Compound	Space group	System	Functional	Remark	Result
ordered Ge0.25Si0.75O2	C2	-0.8% biaxial strain in the (100) plane	PBEsol	-	energy relative to the unstrained cell 0.515 meV/atom; mean in-plane stress, positive in tension -0.329 GPa
ordered W0.5Mo0.5	Cmme	-0.75% biaxial strain in the (001) plane	SevenNet-0 (machine-learned potential)	-	energy relative to the unstrained cell 1.150 meV/atom; mean in-plane stress, positive in tension -1.621 GPa
tetragonal MoO2	-	-3% uniaxial strain along [110], other dimensions held	MACE-MPA-0 (machine-learned potential)	-	energy relative to the unstrained cell 14.40 meV/atom; uniaxial stress, positive in tension -13.20 GPa
HfPtS4	P2/m	+2% biaxial strain in the (100) plane, other dimensions held	vdW-DF-C09	-	energy relative to the unstrained cell 8.388 meV/atom; mean in-plane stress, positive in tension 3.267 GPa
L10 NiCu	-	+4.5% biaxial strain in the (100) plane	EAM (force field)	-	energy relative to the unstrained cell 40.88 meV/atom; mean in-plane stress, positive in tension 12.00 GPa
In4SbBi3	Pmma	+2.25% shear strain between [100] and [001]	WC	doubtful	energy relative to the unstrained cell 0.553 meV/atom
CsICl2	R-3m	+4.5% shear strain between [0001] and [1-100]	PBE	-	energy relative to the unstrained cell 1.080 meV/atom; shear stress 0.195 GPa
BaSnNb2O6	P4/mmm	-2% biaxial strain in the (001) plane	PBEsol	doubtful	energy relative to the unstrained cell 14.84 meV/atom
Ag3Cu2NiSn2	Pmm2	-0.5% biaxial strain in the (010) plane	PBEsol	doubtful	energy relative to the unstrained cell 0.472 meV/atom
Ga2S2Te	I41md	+1.2% biaxial strain in the (001) plane	PBEsol	-	energy relative to the unstrained cell 1.184 meV/atom; mean in-plane stress, positive in tension 0.747 GPa
Ru3Ir	Imm2	+1.6% biaxial strain in the (100) plane, other dimensions held	CHGNet 0.3.0 (machine-learned potential)	-	energy relative to the unstrained cell 14.35 meV/atom; mean in-plane stress, positive in tension 9.625 GPa
ordered Cd0.5Hg0.5Te	P3m1	-2% uniaxial strain along [11-20]	PBEsol	-	energy relative to the unstrained cell 1.659 meV/atom; uniaxial stress, positive in tension -0.772 GPa
Cu2NF	P-4m2	-2.4% biaxial strain in the (001) plane	PET-MAD-S 1.6 (machine-learned potential)	-	energy relative to the unstrained cell 5.987 meV/atom; mean in-plane stress, positive in tension -3.559 GPa
ZrRuSi	P-62m	+2.25% shear strain between [1-100] and [11-20]	PET-OMAD-S (machine-learned potential)	-	energy relative to the unstrained cell 2.494 meV/atom; shear stress 2.275 GPa
ordered Si0.5Ge0.5	Ama2	+1.5% shear strain between [001] and [010]	PBE	-	energy relative to the unstrained cell 1.034 meV/atom; shear stress 0.985 GPa
Ni2AlSb	P4mm	+3% biaxial strain in the (100) plane, other dimensions held	MACE-MPA-0 (machine-learned potential)	-	energy relative to the unstrained cell 16.58 meV/atom; mean in-plane stress, positive in tension 5.554 GPa
Au4MnO4	I-42m	-1.5% uniaxial strain along [001]	MACE-MPA-0 (machine-learned potential)	-	energy relative to the unstrained cell 0.427 meV/atom; uniaxial stress, positive in tension -0.592 GPa
corundum-type Ti2O3	R-3c	+0.5% uniaxial strain along [11-20]	PET-OMat-S (machine-learned potential)	-	energy relative to the unstrained cell 0.154 meV/atom; uniaxial stress, positive in tension 0.923 GPa
K2MnF4	I4/mmm	-0.75% uniaxial strain along [110]	SevenNet-l3i5+D3(BJ) (machine-learned potential)	-	energy relative to the unstrained cell 0.132 meV/atom; uniaxial stress, positive in tension -0.335 GPa
ordered Sc0.5Ga0.5N	P3m1	+2% biaxial strain in the (11-20) plane	LAK	-	energy relative to the unstrained cell 8.735 meV/atom; mean in-plane stress, positive in tension 5.345 GPa
half-Heusler TiNiSn	-	+2.25% biaxial strain in the (001) plane, other dimensions held	SevenNet-0+D3(BJ) (machine-learned potential)	-	energy relative to the unstrained cell 14.69 meV/atom; mean in-plane stress, positive in tension 6.002 GPa
TaNbAs2	Imm2	+1% biaxial strain in the (001) plane	r2SCAN	-	energy relative to the unstrained cell 3.570 meV/atom; mean in-plane stress, positive in tension 3.339 GPa
CoNiB2	Amm2	+1.5% biaxial strain in the (001) plane	PET-MAD-S 1.6 (machine-learned potential)	-	energy relative to the unstrained cell 4.555 meV/atom; mean in-plane stress, positive in tension 6.104 GPa
ordered PtNiGe0.5Si1.5	Pm	-2.4% biaxial strain in the (010) plane	PET-OMat-S (machine-learned potential)	-	energy relative to the unstrained cell 6.971 meV/atom; mean in-plane stress, positive in tension -3.299 GPa